Computed values

Compound & Space group & Method & Remark & Result \\
\hline
monoclinic Cr1 Li3 Mo2 O6 & C2/m & DFT (r2SCAN) & not the ground state; doubtful & frequency of the lowest Γ-point optical mode (negative values denote imaginary frequencies) -811.8 1/cm \\
rhombohedral Br6 In2 Na1 Y1 & R3 & DFT-PBEsol & - & electron band mass 1.19 m₀ \\
hexagonal Rh5 W1 & P$\bar{6}$2m & PET-OMAD-S (machine-learned potential) & - & formation energy from the elements -0.2 eV atom⁻¹ \\
tetragonal Ga1 V1 Zr1 & I4/mmm & PET-OMat-S (machine-learned potential) & - & formation energy from the elements -0.4 eV atom⁻¹ \\